DFT results

- SrAlVO5 [C2/c, no. 15], neutral vacant O site (4-fold site), 32-atom supercell, referenced to the pure elements: r2SCAN+rVV10 (remark: doubtful: it includes the strain energy of another functional's geometry) defect formation energy 5.71 eV
- Nb2RuAl3, slab cut parallel to the (10-10) plane, film thickness ~13 Å, plane indexed on the ordered lattice: DFT-r2SCAN density of states within about 0.2 eV of the Fermi level 0.609 states/eV per atom
- Cu2TiSeTe2 [Cmc2_1, no. 36]: MACE-MPA-0 (machine-learned potential) volume 21.6 Å³/atom
- Cs2NaUCl6 [Fm-3m, no. 225]: DFT-HSE06 calculated widest gap near the Fermi level 2.947 eV, calculated gap between filled and empty levels 2.947 eV, largest spin moment on one atom 2.704 μB
- chalcopyrite CuAlTe2, substitutional Nb impurity at the Cu site, site fraction 1/8: DFT-HSE06 (remark: doubtful: it includes the strain energy of another functional's geometry) substitution energy 3.00 eV
- AgF2 (010) [Pbcn, no. 60], film thickness 5.3 Å: DFT-HSE06 ionization energy 8.15 eV
- Ti2Se3 [P21/m], neutral Ti interstitial, 30-atom cell, Se-rich: DFT (LDA) (remark: doubtful: it includes the strain energy of another functional's geometry) defect formation energy 1.55 eV
- RbAlSe2 [C2/c, no. 15]: PET-MAD-S 1.6+D3(BJ) (machine-learned potential) volume 30.7 Å³/atom